With GGA-PBEsol, we obtain for trigonal As1 Ga3 Sb2 (112̄0) (P3m1) (d_slab = 6.3 Å) a valence band maximum below the vacuum level of 4.76 eV.
Calculations on rhombohedral La2 Mg1 O6 Ti1 (112̄0) (R3̄) (d_slab = 5.6 Å) with GGA-PBEsol yield a valence band maximum below the vacuum level of 5.83 eV.
Calculations on the (11-20) surface of Cd2AsCl (P3m1) (4.5 Å film) with RPBE yield a valence band maximum below the vacuum level of 5.30 eV.
Calculations on orthorhombic Al1 As2 Ga1 (110) (Pmn2₁) (d_slab = 7.2 Å) with GGA-PBEsol yield a valence band maximum below the vacuum level of 4.44 eV.
Calculations on the (110) surface of Li2SiO3 (Cmc21) (4.6 Å film) with PBE+D3(BJ) yield a valence band maximum below the vacuum level of 6.45 eV.
With GGA-PBE, we obtain for tetragonal Bi2 O2 Te1 (101) (I4/mmm) (d_slab = 3.8 Å) a valence band maximum below the vacuum level of 4.65 eV.
With LDA, we obtain for a two-dimensional (2D) nanosheet of Bi1 In1 S3 (remark: doubtful) a valence band maximum below the vacuum level of 6.41 eV.
With PBE+D3(BJ), we obtain for a sheet of Bi3SbTe6 (Pm) (1 layer) a valence band maximum below the vacuum level of 5.22 eV.
Calculations on rhombohedral Bi (112̄0) (d_slab = 6.9 Å) with GGA-PBE yield a valence band maximum below the vacuum level of 4.43 eV.
Calculations on the (111) facet of cubic diamond (C) (H-terminated 12.3 Å slab) with GGA-PBE yield a valence band maximum below the vacuum level of 3.45 eV.
With r²SCAN+D3(BJ), we obtain for a sheet of InGaSe2 (P3m1) (1 layer) (remark: doubtful) a valence band maximum below the vacuum level of 6.30 eV.
With SCAN, we obtain for the (11-20) surface of CuPt-ordered Ga2PAs (R3m) (7.8 Å film) a valence band maximum below the vacuum level of 5.39 eV.
Calculations on the (110) surface of fluorite CdF2 (Fm-3m) (15.2 Å film) with r²SCAN+D3(BJ) yield a valence band maximum below the vacuum level of 7.64 eV. Measurements on CdF2 (Fm-3m) find an ionisation energy of 11.7 eV (photoemission threshold, Ar-sputtered and annealed surface, UPS).
Calculations on trigonal Ge1 Si3 (112̄0) (P3m1) (H-terminated 5.8 Å slab) with GGA-PBEsol yield a valence band maximum below the vacuum level of 5.13 eV.
Calculations on the (110) surface of HfTiO4 (I41/amd) (7.1 Å film) with GGA-PBEsol yield a valence band maximum below the vacuum level of 7.55 eV.
Calculations on the (110) surface of ScInN2 (P4/mmm) (6.9 Å film) with r²SCAN+D3(BJ)-ATM yield a valence band maximum below the vacuum level of 3.81 eV.
With PBE0@PBE, we obtain for cristobalite-type BAsO₄ (100) (I4̄) (d_slab = 4.6 Å) a valence band maximum below the vacuum level of 8.08 eV.
With revTPSS, we obtain for monoclinic Pb4 S2 Se1 Te1 (100) (C2/m) (d_slab = 21.1 Å) a valence band maximum below the vacuum level of 5.18 eV.
Calculations on monoclinic Nb1 O4 Y1 (001) (P2/c) (d_slab = 10.5 Å) with r²SCAN yield a valence band maximum below the vacuum level of 7.49 eV.
With HSE06@PBE, we obtain for a sheet of InGaS2 (R3m) (1 layer) (remark: doubtful) a valence band maximum below the vacuum level of 6.78 eV.
Calculations on a two-dimensional (2D) nanosheet of I2 Mg1 with GGA-PBEsol yield a valence band maximum below the vacuum level of 6.62 eV.
With GGA-PBEsol, we obtain for a two-dimensional (2D) nanosheet of Ga4 S2 Se1 Te1 a valence band maximum below the vacuum level of 5.78 eV.
Calculations on a sheet of Ga2TeSe with HSE06@PBE (remark: doubtful) yield a valence band maximum below the vacuum level of 5.90 eV.
With optB86b-vdW, we obtain for chalcopyrite CuInTe₂ (110) (d_slab = 8.7 Å) a valence band maximum below the vacuum level of 4.85 eV.